DFT results

## CaPb7Ti12O32 [Cm]
HSE06+D3 results
formation energy from the elements: -2.6 eV per atom

## NiCd2In [P63/mmc]
r²SCAN+rVV10 results
formation energy from the elements: -0.1 eV per atom

## Mg7Hg8NiO16 [C2/m]
r²SCANh results
theoretical bandgap: 2.5 eV

## Pd3Al2 [Pnma]
r2SCAN meta-GGA results
K0: 172 GPa